Calculated properties

rSCAN predicts that beta-Si3N4 (P63/m) (remark: doubtful: it includes the strain energy of another functional's geometry) has an energy per atom referenced to the P31c structure of -3.34 meV per atom.